At the HSE06 on r²SCAN+rVV10 geometries level, rock salt-type Al₀.₆₇Sc₀.₃₃N:Mg,Hf (2.08% Mg, 2.08% Hf, relative to all cations) (zero pressure, one Al₃₀Sc₁₆HfMgN₄₈ SQS) (remark: not checked against measurements) shows a valence band top measured from that of the wurtzite phase, using anion alignment of 1.06 eV and a conduction band edge position relative to the wurtzite conduction band edge, aligned at the anions of -1.11 eV.

At the HSE06 on r²SCAN+rVV10 geometries level, zb-ZnO:Mg with Mg on 50% of cation sites (zero pressure, one Zn₂₄Mg₂₄O₄₈ SQS) (remark: not checked against measurements) shows a valence band top measured from that of the wurtzite phase, using anion alignment of 0.01 eV and a conduction band edge position relative to the wurtzite conduction band edge, aligned at the anions of -0.12 eV.

According to HSE06 on r²SCAN+rVV10 geometries, rock salt-type GaN:Zn,Nb (25% Zn, 12.5% Nb, relative to all cations) (zero pressure, one Ga₃₀Zn₁₂Nb₆N₄₈ SQS) (remark: not checked against measurements) has a valence band top measured from that of the wurtzite phase, using anion alignment of -0.34 eV and a conduction band edge position relative to the wurtzite conduction band edge, aligned at the anions of -0.08 eV.

At the HSE06 on r²SCAN+rVV10 geometries level, zincblende Al₀.₇₅Sc₀.₂₅N containing substitutional Mg (2.08 at.%, cation basis) and O (2.08 at.%, anion basis) (zero pressure, one Al₃₅Sc₁₂MgN₄₇O SQS) (remark: not checked against measurements) shows a valence band top measured from that of the wurtzite phase, using anion alignment of -0.11 eV and a conduction band edge position relative to the wurtzite conduction band edge, aligned at the anions of -0.76 eV.

At the HSE06 on r²SCAN+rVV10 geometries level, Si-doped rocksalt Al₀.₇₅Sc₀.₂₅N with Si on 12.5% of cation sites and charge-compensating cation vacancies on 4.17% (zero pressure, one Al₂₈Sc₁₂Si₆N₄₈ SQS) (remark: not checked against measurements) shows a valence band top measured from that of the wurtzite phase, using anion alignment of -0.03 eV and a conduction band edge position relative to the wurtzite conduction band edge, aligned at the anions of -0.95 eV.

According to HSE06 on r²SCAN+rVV10 geometries, rock-salt AlN doped with 16.7 at.% Ga (cation basis) (zero pressure, one Al₄₀Ga₈N₄₈ SQS) (remark: not checked against measurements) has a valence band top measured from that of the wurtzite phase, using anion alignment of 0.71 eV and a conduction band edge position relative to the wurtzite conduction band edge, aligned at the anions of 0.47 eV.

At the HSE06 on r²SCAN+rVV10 geometries level, rock salt-type GaN:Ca,Ti (4.17% Ca, 4.17% Ti, relative to all cations) (zero pressure, one Ga₄₄Ca₂Ti₂N₄₈ SQS) (remark: not checked against measurements) shows a valence band top measured from that of the wurtzite phase, using anion alignment of 0.22 eV and a conduction band edge position relative to the wurtzite conduction band edge, aligned at the anions of -1.07 eV.

At the HSE06 on r²SCAN+rVV10 geometries level, rock salt-type GaN:Ca,Nb (4.17% Ca, 2.08% Nb, relative to all cations) (zero pressure, one Ga₄₅Ca₂NbN₄₈ SQS) (remark: not checked against measurements) shows a valence band top measured from that of the wurtzite phase, using anion alignment of 0.11 eV and a conduction band edge position relative to the wurtzite conduction band edge, aligned at the anions of -1.22 eV.

At the HSE06 on r²SCAN+rVV10 geometries level, rock salt-type AlN:Zn,Hf (4.17% Zn, 4.17% Hf, relative to all cations) (zero pressure, one Al₄₄Zn₂Hf₂N₄₈ SQS) (remark: not checked against measurements) shows a valence band top measured from that of the wurtzite phase, using anion alignment of 0.62 eV and a conduction band edge position relative to the wurtzite conduction band edge, aligned at the anions of -0.15 eV.

At the HSE06 on r²SCAN+rVV10 geometries level, layered hexagonal (held flat) AlN with La on 8.33% of the cation sites, with the dopants filling whole columns along c (stress-free, Al44La4N48 cell) (remark: not checked against measurements) shows a valence band top measured from that of the wurtzite phase, using anion alignment of 0.89 eV and a conduction band edge position relative to the wurtzite conduction band edge, aligned at the anions of -0.43 eV.

According to HSE06 on r²SCAN+rVV10 geometries, zinc blende GaN with Dy on 8.33% of the cation sites (stress-free, one quasi-random Ga44Dy4N48 cell) (remark: not checked against measurements; 4f levels left out) has a valence band top measured from that of the wurtzite phase, using anion alignment of -0.01 eV and a conduction band edge position relative to the wurtzite conduction band edge, aligned at the anions of -0.15 eV.

At the HSE06 on r²SCAN+rVV10 geometries level, Y-substituted AlN in the layered hexagonal phase, kept flat, with Y at 25% cation-site occupancy (zero pressure, one Al₃₆Y₁₂N₄₈ SQS) (remark: not checked against measurements) shows a valence band top measured from that of the wurtzite phase, using anion alignment of 1.05 eV and a conduction band edge position relative to the wurtzite conduction band edge, aligned at the anions of -0.33 eV.

At the HSE06 on r²SCAN+rVV10 geometries level, Mg-substituted ZnO in the layered hexagonal phase, kept flat, with Mg at 66.7% cation-site occupancy (zero pressure, one Mg₃₂Zn₁₆O₄₈ SQS) (remark: not checked against measurements) shows a valence band top measured from that of the wurtzite phase, using anion alignment of 0.61 eV and a conduction band edge position relative to the wurtzite conduction band edge, aligned at the anions of 0.22 eV.

According to HSE06 on r²SCAN+rVV10 geometries, rock salt-type GaN:Ca,Zr (25% Ca, 25% Zr, relative to all cations) (zero pressure, one Ga₂₄Ca₁₂Zr₁₂N₄₈ SQS) (remark: not checked against measurements) has a valence band top measured from that of the wurtzite phase, using anion alignment of -0.23 eV and a conduction band edge position relative to the wurtzite conduction band edge, aligned at the anions of -0.07 eV.

At the HSE06 on r²SCAN+rVV10 geometries level, zinc blende AlN with Er on 50% of the cation sites (stress-free, one quasi-random Al24Er24N48 cell) (remark: not checked against measurements; 4f levels left out) shows a valence band top measured from that of the wurtzite phase, using anion alignment of -0.08 eV and a conduction band edge position relative to the wurtzite conduction band edge, aligned at the anions of -0.20 eV.

At the HSE06 on r²SCAN+rVV10 geometries level, zb-GaN:Sc with Sc on 4.17% of cation sites (zero pressure, one Ga₄₆Sc₂N₄₈ SQS) (remark: not checked against measurements) shows a valence band top measured from that of the wurtzite phase, using anion alignment of 0.01 eV and a conduction band edge position relative to the wurtzite conduction band edge, aligned at the anions of -0.18 eV.

According to HSE06 on r²SCAN+rVV10 geometries, zb-ZnO:Li,In with Li on 4.17% and In on 4.17% of cation sites (zero pressure, one Zn₄₄Li₂In₂O₄₈ SQS) (remark: not checked against measurements) has a valence band top measured from that of the wurtzite phase, using anion alignment of 0.12 eV and a conduction band edge position relative to the wurtzite conduction band edge, aligned at the anions of -0.18 eV.

At the HSE06 on r²SCAN+rVV10 geometries level, zb-AlN:Mg,Ta with Mg on 4.17% and Ta on 2.08% of cation sites (zero pressure, one Al₄₅Mg₂TaN₄₈ SQS) (remark: not checked against measurements) shows a valence band top measured from that of the wurtzite phase, using anion alignment of 0.61 eV and a conduction band edge position relative to the wurtzite conduction band edge, aligned at the anions of -0.47 eV.

According to HSE06 on r²SCAN+rVV10 geometries, rock-salt Al₀.₈₃Sc₀.₁₇N doped with 12.5 at.% Y (cation basis) (zero pressure, one Al₃₄Sc₈Y₆N₄₈ SQS) (remark: not checked against measurements) has a valence band top measured from that of the wurtzite phase, using anion alignment of 1.08 eV and a conduction band edge position relative to the wurtzite conduction band edge, aligned at the anions of -0.93 eV.

At the HSE06 on r²SCAN+rVV10 geometries level, rock-salt Ga₀.₇₅Sc₀.₂₅N doped with 4.17 at.% La (cation basis) (zero pressure, one Ga₃₄Sc₁₂La₂N₄₈ SQS) (remark: not checked against measurements) shows a valence band top measured from that of the wurtzite phase, using anion alignment of 0.54 eV and a conduction band edge position relative to the wurtzite conduction band edge, aligned at the anions of -0.07 eV.

At the HSE06 on r²SCAN+rVV10 geometries level, zinc blende Al0.75Sc0.25N with Mg on 6.25% of the cation sites and compensating vacancies on 2.08% of the N sites (stress-free, one quasi-random Al33Sc12Mg3N47 cell) (remark: not checked against measurements) shows a valence band top measured from that of the wurtzite phase, using anion alignment of -0.15 eV and a conduction band edge position relative to the wurtzite conduction band edge, aligned at the anions of -1.09 eV.

At the HSE06 on r²SCAN+rVV10 geometries level, zinc blende AlN with Sc on 33.3% of the cation sites (stress-free, one quasi-random Al32Sc16N48 cell) (remark: not checked against measurements) shows a valence band top measured from that of the wurtzite phase, using anion alignment of -0.19 eV and a conduction band edge position relative to the wurtzite conduction band edge, aligned at the anions of -0.51 eV.

According to HSE06 on r²SCAN+rVV10 geometries, zinc blende Ga0.75Sc0.25N with Gd on 8.33% of the cation sites (stress-free, one quasi-random Ga32Sc12Gd4N48 cell) (remark: not checked against measurements; 4f levels left out) has a valence band top measured from that of the wurtzite phase, using anion alignment of -0.10 eV and a conduction band edge position relative to the wurtzite conduction band edge, aligned at the anions of -0.20 eV.

At the HSE06 on r²SCAN+rVV10 geometries level, B/Y co-substituted AlN in the layered hexagonal phase, kept flat, with cation-site fractions of 12.5% and 12.5%, respectively (zero pressure, one Al₃₆B₆Y₆N₄₈ SQS) (remark: not checked against measurements) shows a valence band top measured from that of the wurtzite phase, using anion alignment of 0.43 eV and a conduction band edge position relative to the wurtzite conduction band edge, aligned at the anions of 0.09 eV.